DFT results

* Al3Ga2Sc3N8 (Pm, no. 6): LDA effective mass of electrons 0.31 mₑ
* Sc4InN5 (I4/mmm): r²SCAN effective mass of electrons 0.28 mₑ
* Al5In2AsSb6 (Cm, no. 8): GGA-PBEsol effective mass of electrons 0.07 mₑ
* Cd2Li4SiGeO8 (C2, no. 5): LDA effective mass of electrons 0.44 mₑ
* In2TeSe (R3m, no. 160), nanosheet, 3 monolayers: PBE+D3(BJ) effective mass of electrons 0.13 mₑ
* SnPbGe2Se4 (Pm): GGA-PBEsol effective mass of electrons 0.25 mₑ
* Al2InScO6 (R3, no. 146): GGA-PBE effective mass of electrons 0.41 mₑ
* Ag4K3CsO4 (Imm2, no. 44): mBJ effective mass of electrons 0.68 mₑ